| Compound | Space group | System | Theory | Remark | Result |
|---|---|---|---|---|---|
| Sb_3 cluster supported on a MoS₂ monolayer | - | unreacted with the surface | DFT-PBEsol | the same calculation in r2SCAN+rVV10 missed its lab check | energy of the heaped or upright form less the flat-lying form 1.08 eV |
| ScSi | Cmcm | 0.2 at.% excess Sc | PBEsol + dilute-defect thermodynamics | the same calculation in r2SCAN missed its lab check on diffusion in compounds | E_a,eff(V_Sc, ∥b, 300 °C), formation + migration 6.81 eV; total effective activation energy Q_b for diffusion parallel to the b axis by the Sc antisite/vacancy defect pair at 300 °C, sum of formation and migration terms 3.68 eV; effective Arrhenius activation energy at 300 °C for interstitial diffusion of Sc along [010], defect formation included 5.49 eV |
| amorphous InGaZnO4 | - | Zn atom (bonded to 4 O; 2.99 Å from the defect) at an O vacancy (charge 0; the missing O was bonded to 1 In, 1 Ga and 1 Zn; nearest metals In at 1.4 Å, Ga at 1.6 Å, Zn at 2.3 Å, Zn at 2.8 Å and Zn at 3.0 Å) | HSE06 on r²SCAN geometries | such values missed their lab check; a learned potential made the glass | nuclear quadrupole coupling constant C_Q of ⁶⁷Zn 30.5 MHz |
| OSG (SiCOH) with a Si-CH₂-Si to Si-O-Si ratio of 1:3 (Si₃₂C₁₆O₄₈H₃₂ cell) | - | reaction Si-O + NH3 → Si-NH2 + H-O of one molecule with one Si-O bond, at one 1.62 Å bond picked for a low product, with the attacked Si bonded to 4 O, and the leaving O to 2 Si at an angle of 131° to the bond | r²SCAN+rVV10 | barely checked against measurements; the glass is a bond-switching model; probably about 0.2 eV too low, to judge by coupled cluster on molecules | ΔE‡ (relative to the separated gas molecule and glass) 2.42 eV; activation barrier ΔE‡ referenced to the molecule's most stable precursor state at the bond 2.90 eV |
| Cl-transfer step from adsorbed Al(CH₃)Cl₂ to the Ru(0001) surface, Al(CH₃)Cl₂* → Al(CH₃)Cl* + Cl* | - | - | rev-vdW-DF2 | this method missed its lab check; the path may not begin at the reactant's pose; no saddle, as the path falls straight to the products | highest energy on the proposed pathway, relative to the vapor-phase reactant -2.33 eV |
| cubic Nb | Im-3m, no. 229 | S replacing Nb at the peak of the γ-surface path for a 1/2[1-11] displacement on (110) | RPBE on r²SCAN geometries | not checked against measurements; a lower structure may be missing | E_seg at the site nearest the fault plane, negative for binding -0.605 eV |
| thermal ALD of IrSi on Si-terminated IrSi(011) (axes b < a < c) from Ir(EtCp)(cod), then Si2H6 | - | doses: 10 Pa for 2 s then 100 Pa for 10 s, with 5 s purges, cod: 1,5-cyclooctadiene | a mean-field microkinetic model on r²SCAN+rVV10//rev-vdW-DF2 (worse than guessing on published processes) | this model missed its lab check; growth from the precursor alone may be false; the model has no sink for the precursor's carbon, so any that stays limits growth; no growth of IrSi, with solid SiC favoured; that may be false, as this functional puts deposition too far uphill | net Ir deposition per ALD cycle at 200 °C 0.00 atoms/nm²; net Si deposition per ALD cycle at 200 °C 0.00 atoms/nm² |
| SiCl₂I* decomposition to SiCl₂* + I* on the Si termination of C49-TiSi₂(021) in the a < c < b cell setting | - | - | rev-vdW-DF2 | - | transition-state Si–I bond length for the bond being broken 3.57 angstrom; transition-state imaginary-mode wavenumber with immobile slab atoms, sign dropped 110 1/cm; transition-state net Bader charge of the adsorbate -0.69 e; ΔZPE‡ (forward) -0.01 eV |
| gaseous GaCpCl2⁻ | - | doublet, rearranged, anion of: dichloro(cyclopentadienyl)gallium | ωB97X-D3(BJ) | - | minimum Ga-C distance 2.109 angstrom; minimum Ga-Cl distance 2.275 angstrom |
| gas-phase ion-pair formation e⁻ + Rh(hfac)(CO) → Rh(hfac)⁻ + CO⁺ + e⁻ | - | hfac: hexafluoroacetylacetonato | r²SCAN-D4//ωB97X-D3(BJ) | not checked against measurements | thermochemical reaction threshold ΔE(0 K) 14.41 eV |
| non-crystalline In–Ga–Zn oxide with [In]:[Ga]:[Zn] = 3:1:2 | - | O atom (neighbours Zn at 2.00 Å (which has 4 O), Zn at 2.05 Å (4 O), In at 2.11 Å (5 O), In at 2.20 Å (5 O); 2.52 Å from the defect) at interstitial H (charge 0; as H on metal; nearest metals Zn at 1.9 Å, In at 2.1 Å, In at 2.4 Å, Zn at 2.8 Å and In at 3.3 Å) | HSE06 on r²SCAN geometries | a learned potential made the glass; the structure isn't a minimum in HSE06; this form is never the stable one in HSE06 | site-projected s spin magnetisation (PAW sphere) 0.004 electrons; p-electron spin moment of the atom within its PAW sphere 0.098 electrons |
| gas-phase dissociative ionization e⁻ + tmeda → (CH3)2NCHCH2N(CH3)2⁺ + H + 2 e⁻ | - | parent molecule: tetramethylethylenediamine | B2GP-PLYP-D3(BJ)//ωB97X-D3(BJ) | this method's mean absolute error is over its lab check's limit | thermochemical reaction threshold ΔE(0 K) 8.76 eV |